Simulation summary

bare W(110), S atom (in C6H5S; bonded to C, and to 3 W of the surface) of reacted PhSH (split into C6H5S (on W) and H (on W)), coverage 0.88 per nm²; PBEsol ΔSCF on r²SCAN+rVV10 geometries (remark: not checked against measurements; other products may be lower); core-level S 2p3/2 binding-energy shift (relative to S bonded to H and C in gaseous PhSH, after adding the adsorbate-free surface's work function) -1.40 eV
zinc acetylacetonate, Zn(acac)2, on clean Cu(111), adsorbed without dissociation, 0.67/nm²; rev-vdW-DF2 (remark: the same calculation in r2SCAN+rVV10 missed its lab check); E_ads (negative for stable adsorption) -1.25 eV